Simulation summary

Crystal, Space group, measured, Functional, Result
Ca4Ti4O11, P1, -, r2SCAN+U, compression modulus 156 GPa
In24RuAs7Te24, Cm, -, r2SCAN+rVV10, mass per unit volume 5.70 g/cm3; energy relative to competing phases 96 meV per atom; cohesive energy 3.03 eV per atom; DOS(EF) 0.17 per eV per atom
K2NiF4-type Ba2PbO4, -, -, r2SCAN meta-GGA, enthalpy of formation -2.22 eV per atom
FeCo2Sn3, Pmma, -, r2SCAN meta-GGA, mass per unit volume 8.37 g/cm3; energy relative to competing phases 141 meV per atom; cohesive energy 3.92 eV per atom; DOS(EF) 0.53 per eV per atom
PrThN2, P4/mmm, -, r2SCAN meta-GGA, enthalpy of formation -1.65 eV per atom
(11-22) C40 TaSi2 surface, P6422, TaSi2 (P6222): work function = 4.71 eV (298 K), r2SCAN meta-GGA, vacuum work function 4.56 eV
Ti13In3, P-6m2, -, r2SCAN meta-GGA, mass per unit volume 5.58 g/cm3; energy relative to competing phases 26 meV per atom; cohesive energy 4.38 eV per atom; DOS(EF) 0.62 per eV per atom
(3 1 -1) Ag4In4(TeO4)(SeO4)7 surface, Cm, -, r2SCAN meta-GGA, surface energy γ 0.40 J m-2
Bi8Ga16WS31, P1, -, r2SCANh, cell volume per atom 24.6 Å3/atom
Cd2Ge2As3P, C2, -, r2SCAN+rVV10, mass per unit volume 5.37 g/cm3; energy relative to competing phases 2 meV per atom; cohesive energy 3.08 eV per atom
Ni8Si, I4/mmm, -, DFT (PBEsol), mass per unit volume 8.87 g/cm3; energy relative to competing phases 19 meV per atom; DOS(EF) 1.12 per eV per atom
(1 0 -1) CeHf7O16 surface, P-1, -, r2SCAN meta-GGA, surface energy γ 1.35 J m-2